- W4FeCoB4 (space group C2/m): DFT-PBE mean distance from Fe to its 4 nearest neighbours 2.085 Å, mean distance from Co to its 4 nearest neighbours 2.085 Å